| formula | space group | case | method | remark | result | measured |
|---|---|---|---|---|---|---|
| monoclinic KSn2I4Br | No. 14 | - | HSE06 | - | calculated energy gap 2.8 eV | - |
| cubic Fe3Pt | No. 223 | (210) surface | r2SCAN+rVV10 | - | work function 4.6 eV | - |
| cubic ScIn3O6 | No. 206 | (111) surface | r²SCAN | - | ionisation energy 6.3 eV | - |
| monoclinic BaTe4 | No. 14 | H interstitial | r²SCAN | - | single-atom hydrogen binding energy in the host -0.75 eV; lattice volume expansion due to a single hydrogen interstitial 4.4 Å³; ΔM_tot of the cell on adding one H atom 0.21 μB | - |
| triclinic V4Si4O13 | No. 2 | - | r2SCAN+U | - | bulk modulus B 126 GPa | - |
| hexagonal LaNiO3 | No. 194 | - | r²SCAN | - | crystallographic density D_x 7.22 g/cm³; formation energy with respect to competing phases 65 meV atom⁻¹; crystal binding energy relative to isolated atoms 5.84 eV per atom; density of states at the Fermi level 0.05 per eV per atom | LaNiO3 (perovskite, R-3c): density = 7.212 g/cm³ (from unit-cell volume) |
| rhombohedral KInO2 | No. 166 | - | r²SCAN | - | electronic part of the relative permittivity at the r²SCAN level 3.59 | - |
| PdWO4 | P-1 | - | r2SCAN+U | - | G-modulus 47 GPa; Young's modulus E 123 GPa | - |
| rhombohedral Eu3Sc4O9 | No. 146 | - | r²SCAN | - | net magnetic moment μ 1.3 Bohr magnetons per atom | - |
| hexagonal CsC9 | No. 194 | - | r²SCAN | - | cell volume per atom 14 A^3/atom | - |
| triclinic Ag5CuV2O8 | No. 1 | - | r²SCAN | - | crystallographic density D_x 6.23 g/cm³; formation energy with respect to competing phases 21 meV atom⁻¹; crystal binding energy relative to isolated atoms 4.43 eV per atom | - |
| monoclinic Cs2Ir5O10 | No. 11 | (010) surface | r²SCAN | - | r2SCAN E_ads(H2, molecular) -0.10 eV | - |
| orthorhombic Ga2AlP3 | No. 36 | - | r²SCAN | - | formation enthalpy -0.6 eV per atom | - |
| orthorhombic Cs3Mo5RuSb3Se3 | No. 38 | - | HSE06 | - | calculated minimum direct band gap 0.80 eV | - |
| hexagonal ZrO | P-62m | - | r2SCAN, with faces that a learned potential relaxed and DFT didn't | - | E_form of a 5 nm particle from MLFF-relaxed slabs not re-relaxed in DFT -2.715 eV per atom | - |
| tetragonal W7HgTeSe | No. 129 | - | r2SCAN+rVV10 | - | net magnetic moment μ 0.0 Bohr magnetons per atom | - |
| tetragonal β-bismuth oxide | - | - | HSE06 | - | calculated minimum direct band gap 2.68 eV; calculated electronic band gap E_g with SOC included 2.49 eV | band gap = 2.58 eV (β, tetragonal) |
| Sc3Hf6Co8 | P4/m | - | r²SCAN | - | net magnetic moment μ 0.4 Bohr magnetons per atom | - |
| trigonal Pt2B | No. 164 | - | r2SCAN+rVV10 | - | cell volume per atom 13 A^3/atom | - |
| cubic Al16GeAs15 | No. 217 | (110) surface | RPBE | - | RPBE ΔE_ads(*Cl) -1.39 eV | - |
| Ac2NTe | P4/nmm | - | r²SCAN | - | G-modulus 23 GPa; Young's modulus E 62 GPa | - |
| tetragonal Ru2NbGe | No. 139 | - | r²SCAN | - | formation enthalpy -0.4 eV per atom | - |
| hexagonal InAlO3 | No. 194 | - | DD-r2SCANH with spin-orbit coupling | - | calculated energy gap 5.4 eV | - |
| tetragonal lanthanum sulfide chloride | No. 129 | (100) surface | r²SCAN | - | specific surface energy 0.5 J m-2 | - |
| trigonal CoIr | No. 164 | - | r²SCAN | - | formation enthalpy 0.1 eV per atom | - |
| monoclinic K4Cu2Te2S | No. 15 | - | r²SCAN | - | calculated energy gap 2.3 eV | - |
| NiVO3 | P-1 | - | r²SCAN | - | crystallographic density D_x 5.42 g/cm³; formation energy with respect to competing phases 21 meV atom⁻¹ | - |
| cubic Ni16CrSi7O32 | No. 215 | - | r2SCAN+U | - | G-modulus 105 GPa; Young's modulus E 273 GPa | - |
| Zn5Ni24VO30 | C2/m | (20-1) surface | r2SCAN+U | may be polar | specific surface energy 1.5 J m-2 | - |
| triclinic Mn2Fe7Si3 | No. 2 | (010) surface | RPBE | on the MnFe side of (010), next to Mn | activation barrier E_a for dissociating gaseous N2 on the surface, calculated with the RPBE functional 0.24 eV | - |
| Mg2BiI | I-42d | interstitial H | r2SCAN+rVV10, against HSE06's band edges | - | donor CTL below the CB minimum 0.91 eV; acceptor level above the VBM 0.89 eV; depth ΔE of the deepest defect level from the closer of E_c and E_v 0.66 eV; formation energy of interstitial H⁺ with the Fermi level at the valence band maximum 0.51 eV | - |
| SrRh | Cmcm | (010) surface, slab: large | BEEF-vdW, on RPBE's structures | - | H adsorption energy (BEEF-vdW) -0.43 eV; adsorption energy ΔE_ads of CH3 calculated with the BEEF-vdW functional 0.51 eV; hydrogen adsorption energy minus CH3 adsorption energy calculated with the BEEF-vdW functional -0.94 eV | - |